Computed values

two-atom system of uncharged Hf and Re in free space, lowest electronic state found, positive if the Re end is positive
functional: scalar-relativistic r2SCAN
electric dipole moment μ(r = 0.45 Å): 0.34 D
electric dipole moment μ(r = 0.5 Å): -0.68 D
electric dipole moment μ(r = 0.6 Å): -2.26 D
electric dipole moment μ(r = 0.7 Å): -5.15 D
electric dipole moment μ(r = 0.8 Å): -3.02 D
electric dipole moment μ(r = 0.9 Å): -2.43 D

two-atom system of uncharged As and Se in free space, lowest electronic state found, positive if the Se end is positive
functional: scalar-relativistic r2SCAN
electric dipole moment μ(r = 1.2 Å): 0.92 D
electric dipole moment μ(r = 1.3 Å): 0.88 D
electric dipole moment μ(r = 1.4 Å): 0.80 D
electric dipole moment μ(r = 1.5 Å): 0.68 D
electric dipole moment μ(r = 1.6 Å): 0.51 D
electric dipole moment μ(r = 1.8 Å): 0.09 D

gaseous GeH3Ph
functional: PBE0-D3(BJ)
permanent electric dipole moment: 0.75 D
HOMO level: -7.36 eV
theoretical ε_LUMO − ε_HOMO: 6.75 eV
zero-point energy (ZPE): 299.0 kJ mol⁻¹
standard-state entropy at 298 K: 361 J/(mol K)
harmonic ν̃ of the most intense IR band: 2140 cm⁻¹

gaseous PtCl, name: platinum monochloride
functional: ωB97M-V without VV10//ωB97X-D3(BJ)
net dipole moment: 3.92 D

an isolated pair of neutral Be and Ba atoms, lowest electronic state found, positive if the Ba end is positive
functional: scalar-relativistic r2SCAN
electric dipole moment μ(r = 0.4 Å): 1.39 D
electric dipole moment μ(r = 0.45 Å): 4.51 D
electric dipole moment μ(r = 0.5 Å): 3.57 D
electric dipole moment μ(r = 0.6 Å): 0.71 D
electric dipole moment μ(r = 0.7 Å): -0.45 D
electric dipole moment μ(r = 0.8 Å): 0.84 D

gaseous RhH(SiH3)Cl3
functional: ωB97X-D3(BJ)
remark: a ground state's spin is unsure; a species has a lower, rearranged form
net dipole moment: 6.36 D

gaseous CrO(CH3O)(OH)Cl2
functional: ωB97X-D3(BJ)
net dipole moment: 3.80 D

gaseous SnMe3(NHtBu), name: (tert-butylamido)trimethyltin
functional: ωB97M-V without VV10//ωB97X-D3(BJ)
net dipole moment: 0.68 D

gaseous SbMe2(NEtMe)
functional: PBE0-D3(BJ)
permanent electric dipole moment: 0.69 D
HOMO level: -5.93 eV
theoretical ε_LUMO − ε_HOMO: 5.65 eV
zero-point energy (ZPE): 478.7 kJ mol⁻¹
standard-state entropy at 298 K: 447 J/(mol K)
harmonic ν̃ of the most intense IR band: 2971 cm⁻¹

gaseous RhH(C2H4)2(SiH3)(acac), acac: acetylacetonate
functional: ωB97X-D3(BJ)
net dipole moment: 2.21 D

gaseous RuH(SiHCl2)(CO)4
functional: ωB97X-D3(BJ)
net dipole moment: 3.75 D

gaseous Mn(OAc)2
functional: PBE0-D3(BJ)
permanent electric dipole moment: 0.13 D
HOMO level: -7.37 eV
theoretical ε_LUMO − ε_HOMO: 6.32 eV
zero-point energy (ZPE): 268.6 kJ mol⁻¹
standard-state entropy at 298 K: 444 J/(mol K)
harmonic ν̃ of the most intense IR band: 1579 cm⁻¹

gaseous RuFCl3, name: trichlorofluororuthenium
functional: ωB97M-V without VV10//ωB97X-D3(BJ)
remark: a ground state's spin is unsure
net dipole moment: 0.15 D

gaseous RuO3(OSi(NH2)3)(OH)
functional: ωB97X-D3(BJ)
remark: a species has a lower, rearranged form
net dipole moment: 3.88 D

an isolated pair of neutral Te and I atoms, lowest electronic state found, positive if the I end is positive
functional: scalar-relativistic r2SCAN
electric dipole moment μ(r = 0.8 Å): -0.37 D
electric dipole moment μ(r = 0.9 Å): 0.20 D
electric dipole moment μ(r = 1 Å): 0.53 D
electric dipole moment μ(r = 1.1 Å): 0.80 D
electric dipole moment μ(r = 1.2 Å): 0.98 D
electric dipole moment μ(r = 1.3 Å): 1.09 D

two-atom system of uncharged Mg and Ti in free space, lowest electronic state found, positive if the Ti end is positive
functional: scalar-relativistic r2SCAN
electric dipole moment μ(r = 1 Å): 1.20 D
electric dipole moment μ(r = 1.1 Å): 1.85 D
electric dipole moment μ(r = 1.2 Å): 2.22 D
electric dipole moment μ(r = 1.3 Å): 2.49 D
electric dipole moment μ(r = 1.4 Å): 2.68 D
electric dipole moment μ(r = 1.5 Å): 3.13 D

gaseous Ir(hfac)(CO)2, hfac: hexafluoroacetylacetonato
functional: PBE0-D3(BJ)
permanent electric dipole moment: 0.81 D
HOMO level: -7.57 eV
theoretical ε_LUMO − ε_HOMO: 4.36 eV
zero-point energy (ZPE): 226.3 kJ mol⁻¹
standard-state entropy at 298 K: 555 J/(mol K)
harmonic ν̃ of the most intense IR band: 2123 cm⁻¹

an isolated pair of neutral H and Zr atoms, lowest electronic state found, positive if the Zr end is positive
functional: scalar-relativistic r2SCAN
electric dipole moment μ(r = 0.25 Å): -0.14 D
electric dipole moment μ(r = 0.3 Å): -0.10 D
electric dipole moment μ(r = 0.35 Å): -0.07 D
electric dipole moment μ(r = 0.4 Å): -0.02 D
electric dipole moment μ(r = 0.45 Å): 0.27 D
electric dipole moment μ(r = 0.5 Å): 0.30 D

gaseous Nb(C2H5)F4
functional: ωB97X-D3(BJ)
net dipole moment: 2.14 D

gaseous ScCl3(AsH3), name: (arsine)trichloroscandium
functional: ωB97M-V without VV10//ωB97X-D3(BJ)
net dipole moment: 4.19 D

two-atom system of uncharged Mg and Mo in free space, lowest electronic state found, positive if the Mo end is positive
functional: scalar-relativistic r2SCAN
electric dipole moment μ(r = 1.8 Å): 0.99 D
electric dipole moment μ(r = 2 Å): 0.81 D
electric dipole moment μ(r = 2.2 Å): 0.51 D
electric dipole moment μ(r = 2.4 Å): 0.45 D
electric dipole moment μ(r = 2.6 Å): 0.37 D
electric dipole moment μ(r = 2.8 Å): 0.28 D

gaseous Ru(dmbd)(CO)2, dmbd: 2,3-dimethylbutadiene
functional: ωB97X-D3(BJ)
net dipole moment: 3.22 D

gaseous Rh(thd), name: (2,2,6,6-tetramethyl-3,5-heptanedionato)rhodium
functional: ωB97M-V without VV10//ωB97X-D3(BJ)
remark: a ground state's spin is unsure; spin-contaminated
net dipole moment: 0.46 D

gaseous CHCl3, name: trichloromethane
functional: ωB97M-V without VV10//ωB97X-D3(BJ)
net dipole moment: 1.05 D
mean static electronic polarisability: 8.47 Å³